DFT results

r2SCAN+rVV10 predicts that a surface O atom (bonded to Hf, and to Ge of the adsorbate; accepting an H bond from O; level with the adsorbate-free surface's top heavy atom) beside reacted GeCl4 (split into Cl3Ge (on O) and Cl (on Hf)) on amorphous HfO2 with 6.7 OH groups/nm² (adsorbed at an areal density of 0.84/nm²) (remark: one small patch, and a learned potential made the glass; other products may be lower) has a bond length d(O-Hf) of 2.14 angstrom, a substrate–adsorbate bond distance d(O–Ge) of 1.72 angstrom and a H···acceptor distance of the hydrogen bond accepted from O of 1.46 angstrom.